DFT results

Compound, Case, Theory, Remark, Result
"SiCl4* dissociation to SiCl3* + Cl* on the Ni/Si termination of NiSi(111), Cp-precovered at 1.9 nm⁻²", surface cell area 1.54 nm², r2SCAN+rVV10//rev-vdW-DF2, the same calculation in rev-vdW-DF2 missed its lab check on clean surfaces' barriers; the saddle is mainly another motion than the bond's breaking, activation barrier from the adsorbed reactant 0.49 eV; energy of the transition state relative to the gas-phase reactant -0.01 eV
MoO2F2* → MoO2F* + F* on Mo(110) precovered with 7.1 CH3/nm², surface cell area 1.12 nm², r2SCAN+rVV10//rev-vdW-DF2, "the same calculation in rev-vdW-DF2 missed its lab check on clean surfaces' barriers; the barrier may be too high, as the path starts above the reactants' lowest state; the saddle has no imaginary mode on a rigid slab", "activation barrier from the adsorbed reactant 0.92 eV; energy of the transition state relative to the gas-phase reactant -2.66 eV; energy of the transition state less that on the clean surface, both relative to the gas 1.44 eV"
the reaction CC(O)CO* → CCO* + CO* on Ir(100), -, optB88-vdW//rev-vdW-DF2, the same calculation in rev-vdW-DF2 missed its lab check, activation barrier from the adsorbed reactant 0.14 eV
reaction Si2H6* → 2 SiH3* on Rh(111) precovered with 2.5 Me-amd per nm², "1.57 nm² cell, Me-amd: N,N'-dimethylacetamidinate", r2SCAN+rVV10//rev-vdW-DF2, "the same calculation in rev-vdW-DF2 missed its lab check on clean surfaces' barriers; it may split as it lands; the path may rise further; only an estimate, as no saddle converged; the slab's lower magnetic state isn't used; further bonds break past the saddle", activation barrier from the adsorbed reactant 0.01 eV